DFT results

| crystal | case | method | remark | site spin magnetisation (Voronoi-cell integration) [electrons] |
|---|---|---|---|---|
| ferroelectric orthorhombic hafnium oxide | carbon-on-oxygen substitution neighboring a carbon-on-oxygen substitution, charge -1, spin 1/2, on the O site with 4 Hf at a mean 2.18 Å and the O site with 4 Hf at a mean 2.18 Å, about C1 symmetry, nucleus: Hf with 6 O at 2.05 to 2.27 Å and 1 C at 2.33 Å, 3.56 Å from the atom with the most spin | PBEsol on HSE06 geometries | the electron may be partly the host's own | 0.053 |
| zircon-type hafnium silicate | vanadium-on-hafnium substitution, charge -2, spin 3/2, about C2v symmetry, nucleus: O with 1 Si at 1.60 Å, 1 V at 2.12 Å and 1 Hf at 2.16 Å, 2.12 Å from the atom with the most spin, mean of 2 alike | r2SCAN on HSE06 geometries | - | 0.032 |